Simulation summary

cobalt sulfarsenide (space group Pmn21) by PBEsol+DMFT -> largest lasting moment of a d shell in the paramagnet 0.060 μB, largest instantaneous moment of a d shell 1.322 μB
Ga2Al3PBi4 (space group R3m) by LDA -> density of states within about 0.2 eV of the Fermi level 0.074 states/eV per atom
ZnHg3SeTe3 (space group R3m) by PBEsol -> lowest optical phonon at the zone centre (negative if imaginary) 15.71 cm⁻¹, lattice thermal conductivity across the c axis at 300 K 0.712 W/(m K), lattice thermal conductivity along the c axis at 300 K 0.774 W/(m K)
MnAlGe (space group I4mm), on the lattice of MnAlSi by HSE06 (remark: without LO-TO splitting) -> highest zone-center phonon 459 cm-1
VWMo2Si8 (space group P4/mmm) by r²SCAN+SOC -> volume 13.2 Å³/atom
Sn2Mo2SSe7 (space group P3m1) by HSE06 -> theoretical band gap 0.00 eV
Mg3Zr2 (space group R-3m), +1% biaxial strain in the (0001) plane by PET-MAD-S 1.6 (machine-learned potential) (remark: without LO-TO splitting) -> highest zone-center phonon 243 cm-1
pyrochlore Lu2Zr2O7 (space group Fd-3m) by LDA -> volume 12.3 Å³/atom
InAl3Bi4 (space group Cm) by r²SCAN -> volume 33.7 Å³/atom
Sc3SiC (space group Pm-3m) by BEEF-vdW -> density of states within about 0.2 eV of the Fermi level 0.472 states/eV per atom
Y3FeZn2 (space group P4/mmm) by r²SCAN -> formation energy -0.19 eV/atom
rock-salt indium nitride, -3% uniaxial strain along [110] by GFN1-xTB (tight binding) -> energy relative to the unstrained cell 6.286 meV/atom, uniaxial stress, positive in tension -4.878 GPa
SrInO6I (space group P312) by B3LYP -> theoretical smallest direct gap 4.242 eV, shear modulus (Hill average) 41.04 GPa, Young's modulus (Hill average) 106.1 GPa, elastic constant C11 191.4 GPa, elastic constant C12 95.06 GPa, elastic constant C13 43.58 GPa
Y2IrSi2 (space group P4/mbm) by r²SCAN+rVV10 -> density of states within about 0.2 eV of the Fermi level 0.468 states/eV per atom
YLuGe2O7 (space group C2) by PBEsol -> volume 13.7 Å³/atom
Sr2CdAgIn2 (space group Cm) by PBEsol -> volume 27.3 Å³/atom
aluminum chloride (space group R-3) by LDA -> theoretical smallest direct gap 5.347 eV
Ti2HfNi (space group P4/mmm) by HISS (remark: without LO-TO splitting) -> highest zone-center phonon 270 cm-1
Hf2PdIr (space group Fm-3m) by WC -> theoretical band gap 0.00 eV
Zn3CdSSe2Te (space group Pm) by r²SCAN -> volume 24.8 Å³/atom
VGeS4 (space group I41md) by HSE06 -> density of states within about 0.4 eV of the Fermi level 0.317 states/eV per atom
KAlGeO4 (space group I-4), on the lattice of KAlSiO4 by RS-DDH -> theoretical smallest direct gap 8.323 eV
LuZnSn2 (space group P4/nmm) by SevenNet-0 (machine-learned potential) -> lowest optical phonon at the zone centre (negative if imaginary) 34.19 cm⁻¹
V10InGa (space group C2/m) by optB88-vdW -> volume 14.2 Å³/atom